| compound | symmetry | functional | result | lab value |
|---|---|---|---|---|
| trigonal RbZr₂Pd₂As₃ | P3̄m1 | r²SCAN | formation energy -0.87 eV per atom | - |
| trigonal LaNi₅H₄ | P3m1 | r²SCAN | magnetic moment 0.00 μB per atom | - |
| KHf3N4 | R-3m | r²SCAN | density 9.87 g/cm³; energy above competing phases 19 meV/atom; cohesive energy 6.55 eV/atom; states at Fermi level 0.15 per eV per atom | - |
| rhombohedral YAgS₂ | R3̄m | r²SCAN | static dielectric constant 25.0 | - |
| monoclinic AsSI | P2₁/c | r2SCAN+rVV10 | electron effective mass 1.42 electron masses | - |
| monoclinic In₃AsSe₂S | Cm | HSE06+D3 | formation energy -0.54 eV per atom | - |
| tetragonal Pd₃BeH | P4/mmm | r²SCAN | density 10.01 g/cm³; energy above competing phases 5 meV/atom; cohesive energy 4.02 eV/atom; states at Fermi level 0.23 per eV per atom | - |
| YPbH2 | P63/mmc | r²SCAN | density 7.47 g/cm³; energy above competing phases 119 meV/atom; cohesive energy 3.39 eV/atom; states at Fermi level 0.23 per eV per atom | - |
| monoclinic Rb₃Na₅Ti₄O₁₂ | Cm | r2SCAN+rVV10 | magnetic moment 0.00 μB per atom | - |
| hexagonal BaHgO₂ | P6₃22 | an independent-particle absorption spectrum (r2SCAN, shifted to HSE06's gap) | birefringence at 589 nm 0.200; refractive index at 589 nm 2.05; computed height of the onset of absorption above the band gap 0.41 eV | - |
| β-GaO(OH) | - | r²SCAN | density 5.41 g/cm³; energy above competing phases 14 meV/atom; cohesive energy 4.42 eV/atom | GaO(OH) (orthorhombic, Pnma): density = 5.23 g/cm³ (298 K) |
| orthorhombic BaTl₃ | Cmcm | isotropic Eliashberg theory in PBEsol | superconducting temperature by isotropic Eliashberg theory 1.7 K | - |